Calculated properties

| compound | case | method | remark | mean energy of the Te p level in the valence band (above the valence band edge) [eV] | bottom of the Te p level in the valence band (above the valence band edge) [eV] | top of the Te p level in the valence band (above the valence band edge) [eV] | filling of the Te p level in the valence band [%] | share on Te of the Te p level in the valence band [%] |
|---|---|---|---|---|---|---|---|---|
| 3C-SiC (F-43m) with Te on 3.7% of the C sites (1.8×10²¹ cm⁻³) | periodic array of neutral dopants, at the undoped r2SCAN lattice, no spin-orbit coupling | HSE06 on r²SCAN geometries | not checked against measurements | -0.24 | -0.24 | -0.24 | 100 | 26 |